| Crystal | Space group | Case | Functional | Remark | Isotropic ²⁵Mg hyperfine coupling a [MHz] | Axial ²⁵Mg hyperfine coupling b (A∥ = a + 2b) [MHz] |
|---|---|---|---|---|---|---|
| wurtzite AlN | P6_3mc | carbon–magnesium defect pair (C_N–Mg_Al), charge 0, spin 1, about Cs symmetry, nucleus: Mg with 3 N at 1.99 Å and 1 C at 2.24 Å, part of the defect, 2.24 Å from the atom with the most spin | DD-PBE0 on HSE06 geometries | the ground state is unsure; the isotropic part lacks core polarization | 0.14 | -1.51 |
| rock-salt MgO | - | manganese on the magnesium site, charge +1, spin 2, about D4h symmetry, nucleus: Mg with 6 O at 2.07 to 2.11 Å, 4.24 Å from the atom with the most spin, mean of 2 alike | PBEsol on HSE06 geometries | the isotropic part lacks core polarization | -0.88 | -0.12 |
| 4H-SiC | P63mc | B on Si's site next to Mg on Si's site, 4H polytype, charge +1, spin 1, on the quasi-cubic site of Si and the quasi-cubic site of Si, about C1 symmetry, nucleus: Mg with 4 C at 2.15 to 2.29 Å, part of the defect, 2.15 Å from the atom with the most spin | PBEsol on HSE06 geometries | the isotropic part lacks core polarization | 4.46 | 0.98 |
| h-BN | P63/mmc | Mg on B's site next to interstitial H, at the measured lattice, charge -1, spin 1/2, about Cs symmetry, nucleus: Mg with 4 N at 1.95 to 2.25 Å and 1 H at 2.07 Å, part of the defect, 2.36 Å from the atom with the most spin | hybrid DFT (HSE06) | this charge is never the stable one; the isotropic part lacks core polarization | -56.5 | -4.21 |
| α-Al2O3 | R-3c | germanium–magnesium defect pair (Ge_Al–Mg_Al), charge -1, spin 1/2, about C3 symmetry, nucleus: Mg with 6 O at 1.95 to 2.11 Å, part of the defect, 2.72 Å from the atom with the most spin | DD-PBE0 on HSE06 geometries | this charge is never the stable one; the isotropic part lacks core polarization | 0.38 | -0.11 |
| ordered Hf0.5Zr0.5O2 | Pc | carbon–magnesium defect pair (C_O–Mg_Hf), polar orthorhombic phase, Hf and Zr in alternate (001) planes, charge -1, spin 1/2, on the O site with 2 Hf and 1 Zr at a mean 2.11 Å, about C1 symmetry, nucleus: Mg with 6 O at 1.96 to 2.44 Å and 1 C at 2.33 Å, part of the defect, 2.33 Å from the atom with the most spin | PBEsol on HSE06 geometries | the isotropic part lacks core polarization | 1.47 | -0.36 |
| polar orthorhombic HfO2 | Pca2_1 | magnesium–titanium defect pair (Mg_Hf–Ti_Hf), charge -1, spin 1/2, about C1 symmetry, nucleus: Mg with 7 O at 2.08 to 2.46 Å, part of the defect, 2.08 Å from the atom with the most spin | DD-PBE0 on HSE06 geometries | this charge is never the stable one; the electron may be partly the host's own; the isotropic part lacks core polarization | 2.88 | -0.25 |